Simulation summary

Calculations on Au4 Ca3 In2 Zn2 (space group P-3m1, #164) with r²SCAN yield a states at Fermi level with spin-orbit coupling of 0.43 per eV per atom. Calculations on Cr1 N1 Pt1 V2 (space group P4/mmm, #123) with r²SCAN yield a states at Fermi level with spin-orbit coupling of 0.71 per eV per atom and a cohesive energy with spin-orbit coupling of 5.32 eV/atom. With r²SCAN, we obtain for Eu1 I1 Ni1 O6 (space group P312, #149) a states at Fermi level with spin-orbit coupling of 0.34 per eV per atom. Calculations on Pt1 Ti2 Zn2 (space group I4/mmm, #139) with r²SCAN yield a states at Fermi level with spin-orbit coupling of 0.42 per eV per atom and a cohesive energy with spin-orbit coupling of 3.99 eV/atom. Calculations on Ga6 Pt7 Sc4 (space group Im-3m, #229) with r²SCAN yield a states at Fermi level with spin-orbit coupling of 0.27 per eV per atom. Calculations on Ca2 Pt3 Si1 (space group R-3m, #166) with r²SCAN yield a states at Fermi level with spin-orbit coupling of 0.48 per eV per atom and a cohesive energy with spin-orbit coupling of 5.08 eV/atom. With r2SCAN+rVV10, we obtain for YIn2Bi (space group P4/mmm) a states at Fermi level with spin-orbit coupling of 0.44 per eV per atom. Calculations on Zr3NiPtAuZn3 (space group P-6) with r²SCAN yield a states at Fermi level with spin-orbit coupling of 0.57 per eV per atom. With r²SCAN, we obtain for Pd8 Pt1 Sb2 (space group Immm, #71) a states at Fermi level with spin-orbit coupling of 0.54 per eV per atom. Calculations on Hf2Ni3Ag (space group P4mm) with r²SCAN yield a states at Fermi level with spin-orbit coupling of 0.38 per eV per atom. With r²SCAN, we obtain for Ce1 Cu1 Sb2 (space group P4/nmm, #129) a states at Fermi level with spin-orbit coupling of 0.49 per eV per atom. Calculations on Bi1 Pd1 Te1 (space group Pmn21, #31) with r2SCAN+rVV10 yield a states at Fermi level with spin-orbit coupling of 0.53 per eV per atom.